[r2SCAN meta-GGA] tetragonal Ga6MoNb [P4/mmm, No. 123], lattice fixed to that of NbMoAl6: B_0 = 141 GPa
[r2SCAN+D3(BJ)] trigonal Sn3HfS6Se2 [P3m1, No. 156]: V/N = 23.7 Å3/atom
[BLYP] Pd3Bi2Se2 [C2/m]: DOS near E_F (about ±0.4 eV) = 0.334 states/eV per atom
[DFT (PBEsol)] spinel Ni2GeO4, at 7.5 GPa: magnetic moment = 0.57 μB per atom
[r2SCAN meta-GGA] rhombohedral Sc2Bi2BaSe7 [R32, No. 155]: CBM effective mass = 1.96 m0
[vdW-DF-C09] cubic RhHfLiGe [F-43m, No. 216]: Poisson's ratio (Hill) = 0.302, longitudinal wave speed c_L in a polycrystal = 4.859 km/s, transverse wave speed c_T in a polycrystalline solid = 2.587 km/s, Debye temperature Θ_D from the average sound velocity = 350.6 K
[HISS] orthorhombic Cr2BaO5 [Pmmn, No. 59], +3% axial strain in the [001] direction: calculated band gap E_g = 3.87 eV
[SOGGA] rhombohedral GaZnAu2Y4 [R-3m, No. 166]: ΔE_f = -0.64 eV atom⁻¹
[r2SCAN-L] rhombohedral V6C3N [R3, No. 146] (remark: doubtful: it includes the strain energy of another functional's geometry): ΔE_f = -0.71 eV atom⁻¹
[DFT-LDA] rhombohedral COS [R3m, No. 160], (10-10) plane strained biaxially by -1%: V/N = 17.6 Å3/atom
[rMGGAC] tetragonal Ga2In2PSb3 [P4mm, No. 99]: DOS near E_F (about ±0.2 eV) = 0.476 states/eV per atom
[r2SCAN meta-GGA] tetragonal VTi4Ge3 [I4/mcm, No. 140]: V/N = 15.4 Å3/atom
[PBEsol+D3] monoclinic CH6N4O4 [P2_1/c, No. 14], at 4 GPa (remark: doubtful): hole effective mass (harmonic mean over directions) = 1.843 m0
[bond-order (force field)] wurtzite GaAs [P6_3mc, No. 186], (11-20) plane strained biaxially by -1.5%: ΔE vs. the undeformed cell = 4.711 meV atom⁻¹, direction-averaged in-plane stress σ_ip (positive for tension) = -2.234 GPa
[r2SCAN meta-GGA] hexagonal CuNaSe [P6_3/mmc, No. 194]: ΔE_f = -0.75 eV atom⁻¹
[r2SCAN meta-GGA] cubic GaAg [Pm-3m, No. 221]: DOS near E_F (about ±0.2 eV) = 0.354 states/eV per atom, mean carrier speed at the Fermi energy = 11.77 10⁵ m/s